First-principles data

crystal, symmetry, functional, remark, enthalpy of mixing ΔH_mix from the R-3c end members Pt3B2 and Pd3B2 [meV atom⁻¹]
palladium platinum boride (Pd2PtB2), "C2, No. 5", DFT (LDA), doubtful: it includes the strain energy of another functional's geometry, -14.80